{"compound": "Hf2 S4 Te2 Zr1", "space_group": "P3m1", "method": "vdW-DF3-opt1", "ΔE_f [eV per atom]": -1.44}